First-principles data

CdGa2O4 (space group P-42m) | B3LYP | lowest zone-center optical phonon frequency (negative if imaginary): 93.12 1/cm
Zr2HfGa5 (space group I4mm) | PET-OMat-S (machine-learned potential) | lowest zone-center optical phonon frequency (negative if imaginary): 61.04 1/cm
MgBe2As2 (space group P-3m1) | r2SCAN meta-GGA | lowest zone-center optical phonon frequency (negative if imaginary): 104.5 1/cm | average lattice thermal conductivity at 300 K: 12.22 W/(m·K) | κL perpendicular to c at 300 K: 13.96 W/(m·K) | c-axis phonon thermal conductivity κph at T = 300 K: 8.737 W/(m·K) | mean phonon thermal conductivity κph at 300 K, excluding phonon-isotope scattering: 12.36 W/(m·K)
SrCdSi (space group P63/mmc) | HSE06 hybrid DFT | lowest zone-center optical phonon frequency (negative if imaginary): 70.05 1/cm